Simulation summary

1. (100) tetragonal FeCo₅Ni₂ surface [I4/mmm], 6.9 Å thick layer: r2SCAN electron work function 4.46 eV
2. tetragonal CaCuPtGe₂ [I4̄m2]: r2SCAN DOS within ~0.2 eV of EF 0.432 states/eV per atom
3. (100) orthorhombic BaRu₂Ge₂ surface [Fddd], 11.0 Å thick layer: r2SCAN mean nearest-neighbour distance 2.577 Å, slab thickness between the outermost nuclei 9.564 Å, shortest interatomic distance 2.337 Å
4. cubic ZrBi [P2₁3], Cᵢ×, 32 atoms/cell: r2SCAN DOS within ~0.4 eV of EF 0.437 states/eV per atom